Computed values

| compound | space group | system | functional | formation energy [eV per atom] |
|---|---|---|---|---|
| BaSm₄Si₃O₁₂Se | #174 | - | r2SCAN meta-GGA | -3.39 |
| Zr2Ni3Ge4 | Cmce | - | r2SCAN meta-GGA | -0.60 |
| PdBi | #194 | - | r2SCAN+rVV10 | -0.31 |
| Y₇Mn₈VTe₈O₄₈ | #2 | - | r2SCAN+U | -2.21 |
| NbGeAs | P4/nmm | - | r2SCAN meta-GGA | -0.51 |
| RbNb(PO₄)₂ | #12 | - | HSE06 hybrid DFT | -2.52 |
| La₂BiO₂ | #139 | - | r2SCAN meta-GGA | -2.93 |
| Zr₄BN₂ | #63 | - | r2SCAN meta-GGA | -1.35 |
| Ag₁₆In₈Al₈OSe₃₁ | #1 | - | HSEsol | -0.66 |
| Ba₂Ag₂Te₃ | #166 | - | r2SCAN+rVV10 | -1.23 |
| SrCaPb | #62 | - | HSE06+D3 | -0.74 |
| thorium oxyselenide | #129 | - | optB86b-vdW | -3.06 |
| Sr₂CaTi₃O₉ | #123 | - | r2SCAN meta-GGA | -3.44 |
| Mo₂₇N | #139 | non-spin-polarized | r2SCAN meta-GGA | 0.02 |
| LaMg₄Al₂ | #136 | - | r2SCAN meta-GGA | -0.17 |
| BaSb₂O(BO₃)₂ | #176 | - | r2SCAN+rVV10 | -2.25 |
| Y₃BiO₆ | #148 | - | r2SCANh | -3.15 |
| Ag2CrO2 | P-3m1 | - | r2SCAN meta-GGA | -1.33 |
| Sc₂Rh₃Au₃ | #99 | - | r2SCAN meta-GGA | -0.70 |
| BaPd₂Ga | #62 | - | r2SCAN+rVV10 | -0.65 |
| AgNbO3 | R3c | - | HSE06 hybrid DFT | -1.94 |
| Hg₂SnSe₄ | #82 | - | r2SCAN+rVV10 | -0.32 |
| Ag₁₆Cd₇MoSi₈O₃₂ | #1 | - | r2SCAN meta-GGA | -1.47 |
| Ag₁₆Sn₇OsSe₁₆S₈ | #6 | - | r2SCAN+rVV10 | -0.22 |